Zr5Sn3O (P63/mcm); r²SCAN; net spin moment: 0.0 μB per atom
PtSb2Te5 (R-3m); r2SCAN+rVV10; net spin moment: 0.0 μB per atom
Cs2NaSn3Sb3 (P3m1); r2SCAN+rVV10; net spin moment: 0.0 μB per atom
CdS (P4/nmm); r2SCAN+rVV10; net spin moment: 0.0 μB per atom